Calculated properties

1. CuCd2As2O8 [P-1]: B3LYP calculated band gap 3.86 eV
2. In3AlSb2As2 [R3m], -1.2% biaxial strain in the (0001) plane: HSE06 calculated band gap 0.00 eV